Calculated properties

| Crystal | Symmetry | Case | Functional | Lowest optical phonon at the zone centre (negative if imaginary) [cm⁻¹] |
|---|---|---|---|---|
| L12 TiPt3 | - | - | PET-OMat-S (machine-learned potential) | 100.9 |
| KLaHgBr6 | P312 | at 1 GPa | SevenNet-0 (machine-learned potential) | 25.67 |